DFT results

rev-vdW-DF2 run on reaction Al(CH3CH(CH2)CH3)(Me-amd)* → Al(CH3CH(CH2)CH3)* + Me-amd* on Al/Cu-terminated θ-CuAl2(101), Me-amd: N,N'-dimethylacetamidinate (remark: this method puts whole depositions too far uphill) finished: reaction energy for separately adsorbed reactants and products = 0.27 eV
PBEsol on r2SCAN geometries run on titanium carbide (TiC) (Fm-3m, #225), sodium diffusing by the vacancy mechanism, on Ti's site, paired with a vacancy of Ti (remark: not checked against measurements) finished: solute–vacancy binding energy (positive = attractive) = 2.35 eV
HSE06 ΔSCF on r2SCAN+rVV10 geometries run on clean (010) surface of β-Ga2O3, Ta atom (in Cl4Ta; bonded to 4 Cl, and to 2 O of the surface) of reacted TaCl5 (split into Cl4Ta (on Ga and O) and Cl (on Ga)), coverage 0.73 per nm² (remark: its lab check passed, but had no case like this; the surface is metastable, as it has a lower form; its calibration, in a metal, may not carry over; other products may be lower; less sure, as electrons probably drifted into a level that the hole pulls down; less sure for a transition metal in a compound) finished: Ta 4f7/2 core ionization energy (relative to the vacuum level of the surface with no adsorbate, calibrated using one experimental peak) = 32.54 eV
harmonic transition-state theory on RPBE//rev-vdW-DF2 run on reaction IrCp(CO)2* → Ir(cyclo[CCHCHCHCH])(CO)2* + H* on Ir(111) precovered with 5.0 O per nm², 1.61 nm² cell (remark: an adsorbate's ring lies on the surface, and has nearly left its metal; may be too fast, as any rise to the separated fragments isn't counted) finished: log10 k_fwd (s⁻¹) at 200 °C = 8.7, log10 k_fwd (s⁻¹) at 300 °C = 9.6, log10 k_fwd (s⁻¹) at 400 °C = 10.2
LAK on r2SCAN geometries run on a-GaZnO (Ga:Zn = 1:5), O atom (bonded to 1 Ga and 2 Zn; 3.65 Å from the defect) at an O vacancy holding two H (charge +2; as one H on metal and a hydroxyl; the missing O was bonded to 2 Ga and 1 Zn; nearest metals Ga at 1.7 Å, Zn at 2.0 Å, Ga at 2.9 Å, Zn at 3.0 Å and Ga at 3.3 Å) (remark: such values missed their lab check; a learned potential made the glass) finished: ¹⁷O quadrupole coupling C_Q (eQV_zz/h) = 4.27 MHz
HSE06-D3(BJ)//r2SCAN+rVV10 with a ωB97M-V cluster correction run on a-SiO2 (4.1 OH/nm²), reaction O-H* + O-GaCl2* → (O)2GaCl* + HCl (later ligand exchange; following O-H* + GaCl3 → O-GaCl2* + HCl; the grafted Ga is bonded to one O and one OH of the surface), 1.45 nm² cell (remark: r2SCAN+rVV10 missed its lab check on barriers; one patch of a glass that a learned potential made; other bonds change too) finished: reverse barrier from the adsorbed products = 0.26 eV, overall activation energy (maximum energy increase from any state to any later state, including desorption) = 1.81 eV
B3LYP-D4/C-PCM run on intermediate in the aqueous cleavage of the Si-Si bond of SiH2(SiH3)-SiH3 (a cluster model of silicon) by HF, 2 further explicit waters, etchant at 1 mol/L, associative path; at this point: adduct finished: length of the Si–Si bond to the leaving group = 2.512 Å, silicon–fluorine distance in the new bond = 1.778 Å, ∠(new ligand–central atom–leaving group) = 175 deg
r²SCAN run on periclase (magnesium oxide), boron-boron pair (B_Mg–B_Mg), charge +2, Ci symmetry, local vibrational mode: the highest of 8, shared by the defect's B and B (remark: its lab check passed, but had no case like this) finished: harmonic frequency = 1217 1/cm, harmonic vibrational wavenumber after ¹¹B → ¹⁰B substitution at both B sites of the defect = 1260 1/cm
HSE run on h-boron nitride (P63/mmc, #194), oxygen-vacancy pair (O_N–v_B), at the measured lattice, charge 0, spin 1, about C2v symmetry, nucleus: N with 3 B at 1.44 to 1.45 Å, 2.37 Å from the atom with the most spin, mean of 2 alike finished: smallest-magnitude principal value of the ¹⁴N hyperfine tensor = 5.46 MHz, ¹⁴N principal hyperfine coupling constant (middle by magnitude) = 5.46 MHz, ¹⁴N HFC tensor principal value of greatest magnitude = 9.70 MHz, core polarisation term of the ¹⁴N isotropic HFCC = -1.17 MHz
PBE0-D3(BJ)//ωB97X-D3(BJ) run on gas-phase dissociative ionization e⁻ + WCl5(NMe3) → WCl5 + NMe3⁺ + 2 e⁻ (remark: not checked against measurements) finished: thermodynamic threshold energy at 0 K = 8.60 eV
HSE run on a Ge vacancy near the interface of Al2O3 on Ge(001), 7.6 Å into the Ge from interface 1, the upper (001) face of Ge against Al2O3, at a site bonded to 4 Ge (remark: one site in one model; not converged with the cell's size; this method missed its lab check) finished: vertical CTL (-1 → -2) referenced to the Ge VBM = 0.27 eV, E_relax after vertical transition (-1 → -2) = 0.16 eV, vertical CTL (-2 → -1) referenced to the Ge VBM = -0.05 eV, E_relax after vertical transition (-2 → -1) = 0.16 eV, mass-weighted distortion ΔQ (-1/-2) = 4.0 amu^½ Å
r2SCAN+rVV10 run on amorphous InGaZnO4 with 6.9 OH per nm², reaction O-H* + InCp → O-In* + CpH (first ligand exchange), 1.16 nm² cell (remark: one patch of a glass that a learned potential made) finished: top of the slab's occupied states referenced to vacuum before the step = -5.87 eV, slab ε_LUMO referenced to the vacuum level (before reaction) = -4.00 eV, outward dipole change Δμ per cell (TS − initial surface) = -0.10 e Å, transition-state Hirshfeld charge of the reacting hydrogen atom = 0.06 e